PBEsol on HSE06 geometries predicts that the carbon–hafnium complex ($\mathrm{C_{N}}$–$\mathrm{Hf_{Al}}$) in AlN (charge -1, spin 1/2, about Cs symmetry, nucleus: Al with 4 N at 1.85 to 1.90 Å, 5.32 Å from the atom with the most spin, mean of 2 alike) (remark: the isotropic part lacks core polarization) has an isotropic ²⁷Al HFCC of 31.1 MHz and a ²⁷Al anisotropic hyperfine constant b (A∥ = a + 2b) of 0.77 MHz.
HSE06 hybrid DFT gives a lithium atom occupying an aluminum lattice site ($\mathrm{Li_{Al}}$) in corundum (Al$_2$O$_3$) (charge -1, spin 1/2, about C1 symmetry, nucleus: Al with 6 O at 1.86 to 2.01 Å, 2.01 Å from the atom with the most spin) (remark: the isotropic part lacks core polarization) an isotropic ²⁷Al HFCC of -11.1 MHz and a ²⁷Al anisotropic hyperfine constant b (A∥ = a + 2b) of 0.92 MHz.